Computed values

| crystal | case | method | remark | strain energy relative to the stress-free cell [meV per formula unit] | mean in-plane stress (positive if tensile) [GPa] |
|---|---|---|---|---|---|
| Ruddlesden-Popper Ba4Zr3O10 | (001) film at 0% biaxial strain, space group I4/mmm | r2SCAN+rVV10 | not checked against measurements | 0.0 | 0.0 |